## (0001)-oriented hexagonal WSi2 surface, 13.3 Å film
PET-OMat-S (machine-learned potential) results
E_surf: 1.60 J/m²